Computed values

## a single W adatom on Ru(0001)
transition-state theory on RPBE with r2SCAN+rVV10's prefactor results
remark: the same calculation in r2SCAN+rVV10 missed its lab check on barriers
rate per path of hopping in the easiest direction (25 °C): 120 s⁻¹
rate per path of hopping in the easiest direction (100 °C): 14000 s⁻¹
rate per path of hopping in the easiest direction (250 °C): 3.2e+06 s⁻¹
rate per path of hopping in the easiest direction (400 °C): 6.5e+07 s⁻¹

## one Al adatom on Al(111) with substitutional Ge at x = 0.25 in the first atomic layer
transition-state theory on r2SCAN+rVV10 results
remark: not checked against measurements; the added element's arrangement is assumed
rate per path of hopping in the easiest direction (25 °C): 1.1e+11 s⁻¹

## a single Mo adatom on Cu(100) with Zr in a quarter of its top layer
transition-state theory on PBEsol results
remark: not checked against measurements; the adatom is metastable, as it's lower once it enters or rearranges the surface; functionals disagree on its spin; the added element's arrangement is assumed; the prefactor is assumed, and may be tenfold off
rate per path of hopping in the easiest direction (25 °C): 6.7e+07 s⁻¹
rate per path of hopping in the easiest direction (100 °C): 8.3e+08 s⁻¹
rate per path of hopping in the easiest direction (250 °C): 1.6e+10 s⁻¹
rate per path of hopping in the easiest direction (400 °C): 8.8e+10 s⁻¹

## W(211) with a single W adatom
transition-state theory on RPBE with PBEsol's prefactor results
remark: the same calculation in r2SCAN+rVV10 missed its lab check on barriers
rate per path of hopping in the easiest direction (25 °C): 0.047 s⁻¹
rate per path of hopping in the easiest direction (100 °C): 26 s⁻¹
rate per path of hopping in the easiest direction (250 °C): 35000 s⁻¹
rate per path of hopping in the easiest direction (400 °C): 1.9e+06 s⁻¹

## isolated Pt adatom on the bare GaN(10-10) surface
transition-state theory on PBEsol with r2SCAN+rVV10's prefactor results
remark: the same calculation in r2SCAN+rVV10 missed its lab check on barriers
rate per path of hopping in the easiest direction (25 °C): 0.12 s⁻¹
rate per path of hopping in the easiest direction (100 °C): 58 s⁻¹
rate per path of hopping in the easiest direction (250 °C): 67000 s⁻¹
rate per path of hopping in the easiest direction (400 °C): 3.4e+06 s⁻¹

## isolated Ti adatom on the bare TiC(100) surface
transition-state theory on RPBE with r2SCAN+rVV10's prefactor results
remark: the same calculation in r2SCAN+rVV10 missed its lab check on barriers
rate per path of hopping in the easiest direction (25 °C): 60000 s⁻¹
rate per path of hopping in the easiest direction (100 °C): 2.6e+06 s⁻¹
rate per path of hopping in the easiest direction (250 °C): 1.9e+08 s⁻¹
rate per path of hopping in the easiest direction (400 °C): 2e+09 s⁻¹

## isolated F adatom on the bare TiN(100) surface
transition-state theory on r2SCAN+rVV10 results
remark: this method missed its lab check on barriers; the program warned about an electronic state
rate per path of hopping in the easiest direction (25 °C): 0.0034 s⁻¹
rate per path of hopping in the easiest direction (100 °C): 3.6 s⁻¹
rate per path of hopping in the easiest direction (250 °C): 10000 s⁻¹
rate per path of hopping in the easiest direction (400 °C): 830000 s⁻¹

## a single Cu adatom on Ni(100)
transition-state theory on RPBE results
remark: the same calculation in r2SCAN+rVV10 missed its lab check on barriers
rate per path of hopping in the easiest direction (25 °C): 22000 s⁻¹
rate per path of hopping in the easiest direction (100 °C): 960000 s⁻¹
rate per path of hopping in the easiest direction (250 °C): 7e+07 s⁻¹
rate per path of hopping in the easiest direction (400 °C): 7.6e+08 s⁻¹